Calculated properties

Ga-substituted 3C-SiC (F-43m, 1.56% of the C sublattice, dopant concentration 7.6×10²⁰ cm⁻³), non-SOC calculation, ordered array of neutral impurities, host at its undoped r2SCAN lattice constants by TASK on r2SCAN geometries (remark: not checked against measurements) → calculated change in E_g with doping (host-like valence edge to host-like conduction edge) 0.134 eV
InGaZnO4 (R3m) with Ge on 11.1% of the Ga sites (1.4×10²¹ cm⁻³), crystal with Ga and Zn in separate layers, periodic array of neutral dopants, at the undoped r2SCAN lattice, no spin-orbit coupling by TASK on r2SCAN geometries (remark: the same calculation in HSE06 missed its lab check) → calculated change in E_g with doping (host-like valence edge to host-like conduction edge) -0.126 eV
3C-SiC:Al (F-43m, [Al] = 3.0×10²¹ cm⁻³, 6.25% of Si sites), non-SOC calculation, ordered array of neutral impurities, host at its undoped r2SCAN lattice constants by HSE06 on r2SCAN geometries (remark: this method missed its lab check) → calculated change in E_g with doping (host-like valence edge to host-like conduction edge) -0.098 eV
2H-WS2 (P63/mmc) with P on 1% of the S sites (3.7×10²⁰ cm⁻³), bulk layered crystal, periodic array of neutral dopants, at the undoped r2SCAN+rVV10 lattice, no spin-orbit coupling by r2SCAN on r2SCAN+rVV10 geometries (remark: the same calculation in HSE06 missed its lab check) → calculated change in E_g with doping (host-like valence edge to host-like conduction edge) -0.038 eV
InP (F-43m) with a substitutional cadmium concentration of 1.2×10²¹ cm⁻³ (6.25% of the indium sublattice), periodic doping, neutral charge state, lattice vectors held at pristine r2SCAN+rVV10 values, SOC off by TASK on r2SCAN geometries (remark: the same calculation in HSE06 missed its lab check) → calculated change in E_g with doping (host-like valence edge to host-like conduction edge) -0.018 eV
Si-doped β-Ga2O3 (C2/m, 4.17% of Ga sites substituted, 1.6×10²¹ cm⁻³), periodically repeated neutral dopants, site with 4 O neighbors and point symmetry m, r2SCAN lattice constants of the pristine host, no SOC by r2SCAN (remark: the same calculation in HSE06 missed its lab check) → calculated change in E_g with doping (host-like valence edge to host-like conduction edge) -0.017 eV
Si3Ge (P-4m2) with Sn on 4.17% of the Si sites (1.5×10²¹ cm⁻³), ordered alloy, periodic array of neutral dopants, site beside 2 Si and 2 Ge, at the undoped r2SCAN lattice, site symmetry mm2, no spin-orbit coupling by TASK on r2SCAN geometries (remark: the same calculation in HSE06 missed its lab check; another form is close in energy, and other methods may prefer it) → calculated change in E_g with doping (host-like valence edge to host-like conduction edge) -0.066 eV
3C-SiC:In (F-43m, [In] = 3.0×10²¹ cm⁻³, 6.25% of Si sites), non-SOC calculation, ordered array of neutral impurities, host at its undoped r2SCAN lattice constants by r2SCAN (remark: the same calculation in HSE06 missed its lab check) → calculated change in E_g with doping (host-like valence edge to host-like conduction edge) -0.035 eV
P63mc 4H-SiC with 6.25% Sn occupancy of the Si sublattice (3.0×10²¹ cm⁻³), periodically repeated neutral dopants, h site coordinated by 4 C, r2SCAN lattice constants of the pristine host, site symmetry 3m, no SOC by TASK on r2SCAN geometries (remark: the same calculation in HSE06 missed its lab check; another form is close in energy, and other methods may prefer it; other states lie between the host-like edges) → calculated change in E_g with doping (host-like valence edge to host-like conduction edge) -0.064 eV
2H-MoSe2 (P63/mmc) with P on 2.08% of the Se sites (6.7×10²⁰ cm⁻³), bulk layered crystal, periodic array of neutral dopants, at the undoped r2SCAN+rVV10 lattice, no spin-orbit coupling by LAK on r2SCAN+rVV10 geometries (remark: the same calculation in HSE06 missed its lab check) → calculated change in E_g with doping (host-like valence edge to host-like conduction edge) -0.093 eV
3C-SiC:In (F-43m, [In] = 1.8×10²¹ cm⁻³, 3.7% of C sites), non-SOC calculation, ordered array of neutral impurities, host at its undoped r2SCAN lattice constants by r2SCAN (remark: not checked against measurements) → calculated change in E_g with doping (host-like valence edge to host-like conduction edge) 0.275 eV
Br-doped 2H-MoSe2 (P63/mmc) with 1.56% of Se sites substituted (5.0×10²⁰ cm⁻³), neutral dopants periodically arranged in the layered bulk, cell fixed to the undoped r2SCAN+rVV10 one, spin-orbit interaction omitted by LAK on r2SCAN+rVV10 geometries (remark: the same calculation in HSE06 missed its lab check) → calculated change in E_g with doping (host-like valence edge to host-like conduction edge) -0.065 eV